Computed values

[RPA@PBEsol//r²SCAN+rVV10] adsorbed AlCl3 on β-Ga2O3(010) after fluorination to 2.9 terminal plus 8.7 bridging F per nm², adsorbed without dissociation, 0.73/nm² (remark: not checked against measurements; counts from the monomer, though the vapour can be largely dimers; the surface is metastable, as it has a lower form): adsorption energy, defined as E(adsorbate/surface) − E(surface) − E(free adsorbate) = -2.21 eV
[r²SCAN+rVV10] free-standing (100) film of 2 cation layers cut from body-centred tetragonal (P42/mnm) AlN, clean slab, indexed to a 5.3 × 5.3 × 3.1 Å bulk cell (remark: not checked against measurements; the film left that phase as it relaxed, and what it became depends on the search): layer-averaged cation Bader charge (cation layer 1 from the surface, mean of top and bottom) = 2.41 e
[HISS] an N vacancy near the interface of Si3N4 on Si(001), 0.1 Å into the Si from interface 1 (remark: one site in one model; shallow levels aren't counted): thermodynamically stable charge state with the Fermi level at the Si valence band maximum = 1 e, stable charge state with the Fermi level at the conduction band minimum of Si = -1 e
[r²SCAN ΔSCF on r²SCAN+rVV10 geometries] bare Ru(0001), surface Ru atom (bonded to H and 9 Ru, and to C of the adsorbate; 0.1 Å above the adsorbate-free surface's top heavy atom) beside reacted Hf(MeCp)2Me(OMe) (split into C13H17HfO (on Ru) and CH3 (on Ru)), coverage 0.63 per nm² (remark: its lab check passed, but had no case like this; other products may be lower): binding energy Eb of the ruthenium 3d5/2 level with respect to the Fermi energy after calibration to one experimental line = 279.67 eV, Ru 3d5/2 binding energy shift relative to the substrate peak = -0.32 eV, Ru 3d5/2 BE shift from the substrate line (initial-state part only) = -0.29 eV, final-state relaxation term in BE(Ru 3d5/2) − BE(substrate Ru 3d5/2) = -0.03 eV
[r²SCAN + Kubo-Greenwood on PBEsol geometries] ScAl3 (Pm-3m, #221), randomly distributed Sc_Al substitutional defects, c = 2.9/100 per lattice site, or 4% relative to Al sites only, static ions, directional average (remark: not checked against measurements): residual (zero-temperature) resistivity = 37.9 μΩ·cm, residual electrical resistivity normalized by defect concentration = 13 μΩ cm per % of sites
[HSE] O-site Cl in amorphous In-Zn mixed oxide ([In]:[Zn] = 1:2), O site with initial bond lengths O–Zn 1.92, 1.99, 2.08 Å and O–In 2.10 Å, Fermi level at the CBM, chemical potentials from ½Cl2 and ½O2 (remark: a learned potential made the glass; not checked against measurements; one site in one model): formation energy in charge state +1 = 1.30 eV
[PBE0-D3(BJ)//ωB97X-D3(BJ)] gas-phase dissociation AlH(OSiMe3) → Al(OSiMe3) + H (remark: not checked against measurements): dissociation energy at 0 K = 1.47 eV
[ωB97M-V/SMD//B3LYP-D4 with no outer waters] [Bi(NH3)6(H2O)]3+ cation in aqueous media, capped octahedral, singlet: intrinsic atomic orbital (IAO) charge of the Bi atom = 1.64 e, mean IAO charge per ammine ligand = 0.21 e, net charge of the inner-sphere water molecule in the intrinsic atomic orbital basis = 0.08 e, IAO charge on the most positive H = 0.422 e
[LAK on r²SCAN geometries] InGaZnO4 in the amorphous phase, In atom (neighbours O at 2.01, 2.07, 2.12, 2.18 and 2.44 Å; nearest metal Zn at 3.00 Å; 4.78 Å from the defect) at an O vacancy (charge +1; the missing O was bonded to 2 In and 1 Zn; nearest metals In at 1.9 Å, In at 2.2 Å, Zn at 2.5 Å, Ga at 3.4 Å and Ga at 3.6 Å) (remark: not checked against measurements; a learned potential made the glass; the isotropic part lacks core polarization; this form is never the stable one in HSE06): ¹¹⁵In isotropic hyperfine coupling constant = 29.5 MHz, principal ¹¹⁵In hyperfine coupling constant of least magnitude = 28.8 MHz, ¹¹⁵In hyperfine coupling tensor principal component (intermediate in magnitude) = 29.4 MHz, principal value of A(¹¹⁵In) with the largest magnitude = 30.1 MHz
[scalar-relativistic MP2] Y–Te pair (neutral atoms, isolated), lowest state identified, atoms colliding head-on, vs. initial relative kinetic energy (remark: not checked against measurements): classical turning point at 3000 eV = 0.496 Å
[B2GP-PLYP-D3(BJ)//ωB97X-D3(BJ)] gas-phase dissociative electron attachment e⁻ + SbMe2(NCO) → SbMe(NCO) + CH3⁻ (remark: not checked against measurements): thermochemical threshold Eth(0 K) = 2.52 eV
[GGA-PBEsol] TiN (Fm-3m, #225), randomly distributed Al_Ti substitutional defects, Ti-site fraction 24%, overall site fraction 12.0/100: typical nearest-neighbour Al–Al separation = 2.90 Å, typical nearest-neighbor distance from Al to Ti = 2.96 Å, typical nearest-neighbor distance from Al to N = 2.01 Å, typical nearest-neighbour Ti–Ti separation = 2.91 Å, typical nearest-neighbor distance from Ti to N = 2.07 Å, typical nearest-neighbour N–N separation = 2.85 Å
[rev-vdW-DF2] gaseous ZnC6H15NO, the monomer of Zn4(dmae)4(Et)4, from the crystal with space group P21/c, 4 formula units per primitive cell, an ordered model of a disordered crystal: dipole moment = 3.84 D
[unimolecular rate theory on ωB97M(2)//PBE0-D3(BJ)] gaseous cyclo[C(CH2CH3)(SiH3)CHCHCHCH], 10 Pa diluted in 100 Pa N2 (remark: the same calculation in ωB97M-V missed its lab check on main-group rates; faster routes may be missing): upper bound on the total one-step unimolecular decomposition rate constant, as log10(k/s⁻¹), at 100 °C = -20.9, upper bound on the total one-step unimolecular decomposition rate constant, as log10(k/s⁻¹), at 200 °C = -12.3, upper bound on the total one-step unimolecular decomposition rate constant, as log10(k/s⁻¹), at 300 °C = -6.6, upper bound on the total one-step unimolecular decomposition rate constant, as log10(k/s⁻¹), at 400 °C = -2.5, conservative (lower-bound) decomposition temperature, total one-step unimolecular rate of 0.01 s⁻¹ = 415 °C
[LAK on r²SCAN geometries] amorphous In-Ga mixed oxide with a molar In-to-Ga ratio of 1:5, O atom (bonded to 1 In and 2 Ga at 1.86 to 2.15 Å), sample 1, generated by quenching, no defect introduced (remark: such values missed their lab check; a learned potential made the glass): NQCC C_Q for ¹⁷O = 6.38 MHz
[r²SCAN + transition-state theory with r²SCAN vibrations] ZrAl3 (I4/mmm, #139), D0_23 structure, 0.2 at.% excess Al (remark: this method missed its lab check on diffusion in compounds; a lower path may exist): Ea(Df.u., ⊥ c, 300 °C) for net transport of whole formula units, non-tracer = 3.60 eV, log10 D of whole formula units (D in cm²/s, net transport, not tracer) at 100 °C, perpendicular to the c axis = -50.3, log10 D of whole formula units (D in cm²/s, net transport, not tracer) at 300 °C, perpendicular to the c axis = -33.7, log10 D of whole formula units (D in cm²/s, net transport, not tracer) at 400 °C, perpendicular to the c axis = -29.0, D0,⟂c(formula unit), net transport, not tracer = 0.008 cm²/s, ΔV* of the net-transport diffusivity of whole formula units (not tracer), in the basal plane = 0.73 atomic volumes
[harmonic transition-state theory on rev-vdW-DF2] decomposition of adsorbed SiF3CH3 to adsorbed SiF2CH3 and adsorbed F on silicon-terminated tetragonal MoSi2(112) with 14.5 preadsorbed fluorine atoms per square nanometer, simulation cell of 1.24 nm² in the surface plane (remark: this method missed its lab check on clean surfaces' barriers; the layer has a lower arrangement that the search missed; the surface itself rearranges; counts from the reactant's rearranged layer; the top may be too high, as its layer is in a higher form than the reactant's; may include a further rebuilding of the surface): log10 of the reactive sticking probability at 300 °C, assuming no blocking by the layer = -22.3
[ωB97M-V//r²SCAN+rVV10] native oxide of tungsten, modeled as amorphous WO3 with 4.1 OH per nm², reaction C4H9S* → C4H8 + S* + H* at a full inhibitor layer of butanethiol (bound by BuSH + OH* → C4H9S* + H2O; 4.1 per nm²), lateral cell area: 1.46 nm² (remark: r2SCAN+rVV10 missed its lab check on layers' densities and losses; one patch of a glass that a learned potential made): activation energy = 2.23 eV, reaction energy ΔE, products in the adsorbed state = 0.99 eV, ΔE_rxn (separated products) = 1.57 eV, by-product desorption energy = 0.59 eV
[GGA-PBEsol] P6_3mc ZnO, ε = 0% (biaxial), (0001) film, collective wurtzite-to-wurtzite inversion via the layered-hexagonal geometry (remark: the same calculation in r2SCAN+rVV10 missed its lab check; real films switch at far lower fields): ideal coercive field from the steepest point of the switching energy profile, forward = 28.2 MV/cm, theoretical intrinsic coercivity from the steepest slope of the polarization-reversal path, backward = 28.2 MV/cm
[transition-state theory on rev-vdW-DF2//r²SCAN+rVV10 (no better than guessing on published processes)] Cu2O(100) (native Cu oxide model, 5.6 bridging OH/nm²) vs. a-SiO2 (4.1 OH/nm²), initial uptake of tricarbonyl(trimethylenemethane)ruthenium after the inhibitor aniline (100 Pa; a full layer wherever it stays), precursor partial pressure 10 Pa (remark: this method missed its lab check on sticking probabilities; first steps on ideal surfaces, not a film's selectivity; one patch of a glass that a learned potential made; the reference surface relaxed to a lower form; the slab has a lower form; this approach missed its lab check on selectivity; uptake on oxidised Cu may be too low): log₁₀ of the uptake-rate ratio of oxidized Cu to SiO2 at 150 °C = -42.7
[PBE0-D3(BJ)//ωB97X-D3(BJ)] gas-phase ion-pair dissociation e⁻ + TaF5(C2H4) → TaF4(C2H4)⁺ + F⁻ + e⁻ (remark: not checked against measurements): thermochemical threshold Eth(0 K) = 9.58 eV
[HSE06 ΔSCF on r²SCAN+rVV10 geometries] hydroxylated monoclinic HfO2(-111) surface (2.3 terminal OH/nm², 2.3 bridging OH/nm²), Hf atom (bonded to 4 Cl, and to 2 O of the surface) of intact adsorbed HfCl4, adsorbed at a surface density of 0.76 × 10¹⁴ per cm² (remark: not checked against measurements; partly dissociated, with a bond stretched by over 18%; at best metastable, as a reacted form is lower; a bond of the surface opens; less sure for a transition metal in a compound): XPS chemical shift of Hf 4f7/2 vs. Hf bonded to 4 Cl in HfCl4(g) = -2.24 eV
[GGA-PBEsol] pristine Si(100) in the p(2×2) asymmetric-dimer structure, band of the umbrella of CH3 bonded to N (mixed with the antisymmetric deformation of CH3 bonded to Si; 2 modes per cell) at the reacting site after the step SiMe3(NMe2) → SiMe3* + NMe2*, lateral cell size 1.2 nm² (remark: not checked against measurements; the product may have lower forms): out-of-plane IR intensity per cell = 2.9 km/mol
[r²SCAN-D4//PBE0-D3(BJ)] gas-phase reaction BH2(NEt2) → BH(NEt2) + H (remark: not checked against measurements): bond dissociation energy at 298 K (as an enthalpy) = 422.0 kJ/mol
[DD-PBE0 + transition-state theory with r²SCAN prefactors] (H2)_i in amorphous In–Ga–Zn–O (In:Ga:Zn = 3:2:1), averaged over sites lining the voids (remark: a learned potential made the glass; not checked against measurements): common logarithm of the H2 → M–H + hydroxyl hop rate per second over the lowest barrier, q = 0, 100 °C = 5.3, common logarithm of the H2 → M–H + hydroxyl hop rate per second over the lowest barrier, q = 0, 250 °C = 7.3, common logarithm of the H2 → M–H + hydroxyl hop rate per second over the lowest barrier, q = 0, 400 °C = 8.3
[GGA-PBEsol] wurtzite-structure AlN containing 12.5 at.% zinc and 12.5 at.% tin relative to total cations, relaxed lattice parameters and positions (zero stress), one Al36Zn6Sn6N48 SQS, no configurational averaging (remark: the same calculation in HSE06 missed its lab check): calculated VBM–CBM gap (counting any defect levels) = 1.3 eV
[r²SCAN-D4//ωB97X-D3(BJ)] gas-phase ion-pair dissociation e⁻ + SiCl3Br → SiCl3⁺ + Br⁻ + e⁻ (remark: not checked against measurements): thermochemical threshold Eth(0 K) = 8.46 eV
[HISS] N-Ga3 dangling bond near the polar GaN/SiO2 interfaces, 0.8 Å into the GaN from interface 2, the N face, (000-1), of GaN against SiO2, total charge 0, reaction: N• + H2 → N-H + H (remark: one path at one site in one model; not checked against measurements): initial-state energy relative to the isolated neutral dangling bond and gas-phase H2 = -0.01 eV, energy of the reaction-path end point relative to the neutral dangling bond and H2 at infinite separation = -0.50 eV, total-energy change from separated reactants to separated products = -0.50 eV
[r²SCAN] polar orthorhombic (Pca21) HfO2 with Mg on 3.12% of the cation sites and compensating vacancies on 1.56% of the O sites, (001) film at -3% biaxial strain, one quasi-random Hf31MgO63 cell (remark: not checked against measurements): mean static dielectric constant at fixed strain = 19.5, low-frequency dielectric constant along the growth direction at constant strain = 21.5, mean high-frequency relative permittivity = 4.67, static relative permittivity εr along the long axis a at constant strain = 17.1, b-axis static k value at fixed strain = 19.9, low-frequency dielectric constant along [001], the polar axis, at constant strain = 21.5
[B3LYP-D4/C-PCM with 12 explicit outer waters] [Pt(NH3)(OH)(H2O)2]⁺(aq), S = 0 state in square-planar geometry: average bond distance between platinum and ammine nitrogen = 2.036 Å, average Pt–OH bond length = 2.009 Å, average platinum–water bond length = 2.075 Å, total number of HBs donated to the outer solvating waters = 6, number of hydrogen bonds accepted from outer-sphere water molecules = 2
[r²SCAN+rVV10 on r²SCAN geometries] an extra Na atom in amorphous SiO2, Fermi level at mid-gap (remark: not checked against measurements; a learned potential made the glass): stable charge state q = 1 e
[r²SCAN] O vacancy with added N near the amorphous Al2O3/amorphous InGa3Zn2O8 interface, distance from interface 1 into the amorphous InGa3Zn2O8: 0.3 Å (remark: one site in one model; includes a wider rearrangement of the stack; a lower structure may be missing; not checked against measurements): N binding energy at fixed charge state q = +2 (free-atom reference, positive = bound) = 2.55 eV, detachment energy of nitrogen as a free atom when the Fermi level lies at the valence band edge of amorphous InGa3Zn2O8 = 4.03 eV, binding energy of N relative to a free N atom (positive if bound), Fermi level at the CBM of amorphous InGa3Zn2O8 = 3.75 eV